Crystal & Space group & Case & Functional & Remark & Result \\
\hline
tetragonal Al$_{2}$TeSe$_{4}$ & I4/m, no. 87 & phosphorus dopant on a selenium site (PSe), 1/16 substitution & PET-OMat-S+D3(BJ) (machine-learned potential) & - & substitutional energy 1.27 eV \\
rhombohedral Sr$_{2}$TlSbO$_{6}$ & R$\bar{3}$, no. 148 & neutral vacancy on the strontium sublattice (VSr), supercell of 30 atoms & hybrid DFT (HSE06) & - & calculated largest energy gap near the Fermi level 1.142 eV; calculated E$_{LUMO}$ − E$_{HOMO}$ 0.000 eV; M$_{tot}$ per cell 2 μB; largest on-site spin moment 0.339 μB \\
(001)-oriented tetragonal RuAl$_{8}$ surface & I4/mmm, no. 139 & 7.8 Å slab & r2SCAN+SOC & - & calculated energy gap 0.00 eV \\
tetragonal NbRu$_{3}$Ge$_{2}$ & P4/mmm, no. 123 & - & r2SCAN+D3(BJ)+SOC & - & cell volume per atom 14.1 Å³/atom \\
orthorhombic LiH$_{2}$OCl & Pmma, no. 51 & sulfur dopant on a chlorine site (SCl), 1/8 substitution & DFT (PBEsol) & - & substitutional energy 3.24 eV \\
orthorhombic Cd$_{4}$STe$_{3}$ & Pmm2, no. 25 & bismuth dopant on a tellurium site (BiTe) (site 2 of 2), 1/12 substitution & r2SCAN+rVV10 & doubtful & substitutional energy 2.13 eV \\
orthorhombic-I HfO2 & Pbca & (010) surface, 5.0 Å film & PET-OMAD-S (machine-learned potential) & - & specific surface energy 1.76 J m⁻² \\
HfMoSn$_{2}$Se$_{8}$ & - & gallium dopant on a tin site (GaSn) in a sheet, 1/6 substitution & DFT (PBEsol) & doubtful: the cells may differ in a second way, such as a distortion that only some of them made, so their differences needn't come from the stated change & work function φ 5.46 eV \\
Hf4ZrCN4 & I4mm & neutral C interstitial, 50-atom cell, from the pure elements & DFT (r2SCAN) & doubtful & E$_{form}$ 4.08 eV \\
rhombohedral Cu$_{3}$P$_{2}$O$_{8}$ & R3, no. 146 & tin dopant on a phosphorus site (SnP) (site 1 of 2), 1/4 substitution & r2SCAN+D3(BJ) & not the ground state & calculated largest energy gap near the Fermi level 1.267 eV; calculated E$_{LUMO}$ − E$_{HOMO}$ 0.000 eV \\
LuCuZnAs2 & P3m1 & (11-20) surface, 6.0 Å film & DFT (PBEsol) & - & calculated smallest direct gap 0.295 eV \\
Ti2Pd2GaBi & I-42d & neutral Ti-on-Pd antisite, 24-atom cell, from the pure elements & PET-OMat-S (machine-learned potential) & - & E$_{form}$ 3.03 eV \\
cubic LiTaRuSi & F$\bar{4}$3m, no. 216 & - & SevenNet-0 (machine-learned potential) & - & C$_{11}$ 161.3 GPa; C$_{12}$ 165.3 GPa; C$_{44}$ 21.80 GPa \\
CBiO3 & - & sheet & DFT (PBEsol) & - & IP 5.44 eV \\
Ni4Cu4Zn & I4/mmm & - & hybrid DFT (HSE06) & - & electronic density of states near the Fermi level (within about 0.4 eV) 0.488 states/eV per atom \\
KLaSiS4 & P21 & Pb substituting for K, 1 in 4 & r2SCANh & - & calculated largest energy gap near the Fermi level 2.151 eV; calculated E$_{LUMO}$ − E$_{HOMO}$ 1.156 eV; M$_{tot}$ per cell 1 μB; largest on-site spin moment 0.255 μB \\
Sr2GeO4 & P21/c & Fe substituting for Ge, 1 in 4 & DFT (r2SCAN) & - & calculated largest energy gap near the Fermi level 0.980 eV; calculated E$_{LUMO}$ − E$_{HOMO}$ 0.768 eV \\
Hf3WO8 & P2 & neutral Hf vacancy (site 1 of 3), 24-atom cell, from the pure elements & DFT (PBEsol) & - & E$_{form}$ 3.34 eV \\
monoclinic Ag$_{4}$Zn & C2/m, no. 12 & lithium dopant on a silver site (LiAg) (next to 8 Ag and 4 Zn), 1/28 substitution & N12 & - & electronic density of states near the Fermi level (within about 0.4 eV) 0.267 states/eV per atom \\
SrV2O6 & C2/c & (001) surface, 5.6 Å film & DFT (r2SCAN) & - & conduction band minimum below the vacuum level 5.33 eV \\
CrIr2Pd & R-3m & (11-20) surface, 5.4 Å film & hybrid DFT (HSE06) & doubtful: it includes the strain energy of another functional's geometry & specific surface energy 2.55 J m⁻² \\
Au4In2SnSb & I4/mmm & (100) surface, 14.0 Å film & DFT (PBEsol) & - & calculated energy gap 0.00 eV \\
tetragonal Sr$_{2}$SnO$_{4}$ & P4$_{2}$/ncm, no. 138 & manganese dopant on a tin site (MnSn), 1/4 substitution & PBEsol+DMFT & - & highest long-lived on-site d-electron moment in the paramagnetic (PM) phase 2.981 μB; maximum short-time (τ = 0) d-shell moment 3.179 μB \\
Ti8AgPdZn2 & I4/mmm & - & DFT (PBEsol) & - & electronic density of states near the Fermi level (within about 0.4 eV) 0.769 states/eV per atom; Hill shear modulus 54.88 GPa; aggregate Young's modulus Y (VRH) 144.6 GPa; highest zone-center phonon frequency of the computed cell 292.3 1/cm; mixing energy relative to Ti$_{4}$AgZn and Ti$_{4}$PdZn in the P4/mmm structure 7.197 meV/atom; Poisson's ratio ν$_{H}$ in the Hill approximation 0.317 \\